Calculated properties

## TlAl(CO$_3$)$_2$ (space group R-3)
r²SCAN results
average QTAIM atomic volume of Tl: 30.1 Å3
average QTAIM atomic volume of Al: 3.2 Å3
average QTAIM atomic volume of C: 3.1 Å3
average QTAIM atomic volume of O: 13.6 Å3

## SrCu (space group P6$_3$/mmc)
r2SCAN+rVV10 results
average QTAIM atomic volume of Sr: 34.8 Å3
average QTAIM atomic volume of Cu: 26.4 Å3

## C$_{12}$H$_{19}$Ga (space group P-1)
r2SCAN+rVV10 results
average QTAIM atomic volume of Ga: 13.3 Å3
average QTAIM atomic volume of C: 10.4 Å3
average QTAIM atomic volume of H: 7.0 Å3

## Ba$_3$Si$_2$N$_4$ (space group Imma)
r²SCAN results
average QTAIM atomic volume of Ba: 32.0 Å3
average QTAIM atomic volume of Si: 3.3 Å3
average QTAIM atomic volume of N: 17.4 Å3

## Sc$_2$Zr$_3$Fe$_2$ (space group C2/m)
r²SCAN results
average QTAIM atomic volume of Sc: 13.5 Å3
average QTAIM atomic volume of Zr: 20.9 Å3
average QTAIM atomic volume of Fe: 24.7 Å3

## C2H9N2O5PTi (space group P21/c)
r2SCAN+U+rVV10 results
average QTAIM atomic volume of N: 12.6 Å3
average QTAIM atomic volume of H: 4.0 Å3
average QTAIM atomic volume of Ti: 7.0 Å3
average QTAIM atomic volume of C: 7.5 Å3
average QTAIM atomic volume of P: 2.8 Å3
average QTAIM atomic volume of O: 15.2 Å3

## UV$_3$O$_{10}$ (space group P-1)
r2SCAN+U results
average QTAIM atomic volume of U: 14.3 Å3
average QTAIM atomic volume of V: 6.7 Å3
average QTAIM atomic volume of O: 13.6 Å3

## AgPd$_2$Se$_4$ (space group Fd-3m)
r²SCAN results
average QTAIM atomic volume of Ag: 23.8 Å3
average QTAIM atomic volume of Pd: 16.1 Å3
average QTAIM atomic volume of Se: 24.9 Å3

## CsGa$_2$H$_3$P$_2$O$_{10}$ (space group P2$_1$/c)
r²SCAN results
average QTAIM atomic volume of Cs: 36.9 Å3
average QTAIM atomic volume of Ga: 6.9 Å3
average QTAIM atomic volume of H: 1.7 Å3
average QTAIM atomic volume of P: 2.8 Å3
average QTAIM atomic volume of O: 15.2 Å3

## Cm3P2S (space group Immm)
r²SCAN results
⟨V$_{Bader}$⟩(Cm): 20.2 Å3
average QTAIM atomic volume of P: 27.7 Å3
average QTAIM atomic volume of S: 25.9 Å3

## LiZnP$_3$O$_9$ (space group P2$_1$2$_1$2$_1$)
r²SCAN results
average QTAIM atomic volume of Li: 3.0 Å3
average QTAIM atomic volume of Zn: 8.6 Å3
average QTAIM atomic volume of P: 2.8 Å3
average QTAIM atomic volume of O: 14.8 Å3

## Ca$_5$Mg$_2$Ga$_2$ (space group Cmce)
r²SCAN results
average QTAIM atomic volume of Ca: 18.0 Å3
average QTAIM atomic volume of Mg: 52.8 Å3
average QTAIM atomic volume of Ga: 42.0 Å3